First-principles data

(10-10)-oriented trigonal CoCuSn2 surface (space group P-3m1), 6.9-Å-thick slab
functional: DFT-PBEsol
electronic density of states near the Fermi level (within about 0.2 eV): 0.651 states/eV per atom